DFT results

crystal, case, functional, remark, result
gaseous Y(EtCp), name: (ethylcyclopentadienyl)yttrium, PBE0-D3(BJ)//ωB97X-D3(BJ), not checked against measurements; a ground state's spin is unsure, vertical IE 5.26 eV; adiabatic ionization energy (rearranged cation) 5.00 eV; E(neutral) − E(anion) with both at the neutral equilibrium geometry 0.52 eV; EA_ad 0.59 eV
gaseous InMe(OSiH3), name: methyl(siloxo)indium, r²SCAN-D4//ωB97X-D3(BJ), not checked against measurements, vertical IE 7.85 eV; adiabatic ionization potential 6.86 eV; E(neutral) − E(anion) with both at the neutral equilibrium geometry 1.51 eV; EA_ad 1.93 eV; anion vertical detachment energy 2.23 eV
gaseous TiCl(NH2)3, name: triamidochlorotitanium, ωB97M-V//ωB97X-D3(BJ), not checked against measurements, vertical IE 9.71 eV; adiabatic ionization potential 8.69 eV; E(neutral) − E(anion) with both at the neutral equilibrium geometry 0.04 eV; EA_ad 0.97 eV; anion vertical detachment energy 1.57 eV
gaseous Ru(O2CH)2, name: bis(formato)ruthenium, B2GP-PLYP-D3(BJ)//ωB97X-D3(BJ), not checked against measurements, vertical IE 8.76 eV; adiabatic ionization potential 8.58 eV; E(neutral) − E(anion) with both at the neutral equilibrium geometry 1.38 eV